H/Si(111) at 1 ML on top Si sites, with an excess of 6.9 H per nm², recoil ejection of H from the surface, kick along the outward normal to the H atom, which has 1 H-Si bond to the surface and is outermost, 1.15 nm² cell at 0 K, one trajectory after a recoil of 4.243 eV
functional: r²SCAN molecular dynamics
rise of the H (at 1.94 fs): 0.54 Å
rise of the H (at 4.16 fs): 1.06 Å
rise of the H (at 7.02 fs): 1.55 Å
rise of the H (at 11.61 fs): 2.04 Å
rise of the H (at 20.76 fs): 2.52 Å